Simulation summary

- monoclinic zirconium(IV) oxide [P21/c, no. 14], Ta incorporated on the Zr sublattice paired with Cl incorporated on the O sublattice (TaZr–ClO), charge 0, spin 1, on the O site with 3 Zr at a mean 2.09 Å, about C1 symmetry, nucleus: Ta with 6 O at 2.10 to 2.22 Å and 1 Cl at 2.36 Å, part of the defect and with the most spin: DD-PBE0 on HSE06 geometries (remark: transition-metal guests' couplings missed their lab check; the orbital term is left out, and may be large; the isotropic part lacks core polarization) axial component b of the ¹⁸¹Ta hyperfine tensor (A∥ = A_iso + 2b) 19.2 MHz
- hafnium zirconate [Pc, no. 7], Ta incorporated on the Hf sublattice paired with Al incorporated on the Zr sublattice (TaHf–AlZr), polar orthorhombic phase, Hf and Zr in alternate (001) planes, charge +1, spin 1/2, about C1 symmetry, nucleus: Ta with 7 O at 1.93 to 2.22 Å, part of the defect, 3.25 Å from the atom with the most spin: DD-PBE0 on HSE06 geometries (remark: transition-metal guests' couplings missed their lab check; a lower, rearranged state exists; the isotropic part lacks core polarization) axial component b of the ¹⁸¹Ta hyperfine tensor (A∥ = A_iso + 2b) 0.37 MHz